Calculated properties

RPBE on r²SCAN geometries run on BN, primary knock-on boron atom, hexagonal BN structure, atom with 3 N neighbours, 192 atoms at 0 K, lattice from r2SCAN+rVV10, recoil direction [-0.54 -0.46 1 0.4] (43° from a bond), passing 0.8 Å from the B atom 5.0 Å along the path, one run with a 32.6 eV recoil (remark: not checked against measurements) finished: highest potential energy of any trajectory frame, referenced to the ideal crystal = 25.30 eV
r²SCAN molecular dynamics run on ordered In0.5Ga0.5As, primary knock-on indium atom, CuAu-ordered zinc-blende lattice, recoiling atom coordinated by 4 As, 144-atom supercell at 0 K, launched along [0.59 -0.24 1] (47° from the nearest bonded neighbour), 1.1 Å impact parameter on the As atom 4.7 Å ahead, one trajectory, recoil energy 13.1 eV finished: potential energy increase ΔU with respect to the ideal lattice after 7.61 fs = 0.50 eV, potential energy increase ΔU with respect to the ideal lattice after 10.05 fs = 0.83 eV, potential energy increase ΔU with respect to the ideal lattice after 15.06 fs = 1.63 eV, potential energy increase ΔU with respect to the ideal lattice after 22.98 fs = 2.71 eV, potential energy increase ΔU with respect to the ideal lattice after 34.41 fs = 3.13 eV, potential energy increase ΔU with respect to the ideal lattice after 49.86 fs = 4.07 eV
PBEsol on r²SCAN geometries run on Si2N2O, primary knock-on silicon atom, sinoite structure, c < b < a, PKA bonded to 3 N and 1 O, 200-atom cell, 0 K, recoil along [0.4 -1 0.14], 32° from the nearest bond direction, impact parameter 0.5 Å to the Si atom 3.0 Å ahead, single trajectory at E_PKA = 56.3 eV (remark: not checked against measurements) finished: highest potential energy of any trajectory frame, referenced to the ideal crystal = 40.62 eV
r²SCAN molecular dynamics run on AlAs (space group F-43m), recoiling As atom, bonded to 4 Al, 144-atom cell at 0 K, kicked about 3° off [111], 68° from pointing at a bonded neighbour, on a line that passes 2.1 Å from the Al atom 4.2 Å ahead, one trajectory after a recoil of 14.3 eV finished: potential energy increase ΔU with respect to the ideal lattice after 6.73 fs = 0.63 eV, potential energy increase ΔU with respect to the ideal lattice after 8.63 fs = 0.92 eV, potential energy increase ΔU with respect to the ideal lattice after 12.48 fs = 1.53 eV, potential energy increase ΔU with respect to the ideal lattice after 18.46 fs = 2.44 eV, potential energy increase ΔU with respect to the ideal lattice after 26.83 fs = 3.92 eV, potential energy increase ΔU with respect to the ideal lattice after 41.07 fs = 7.40 eV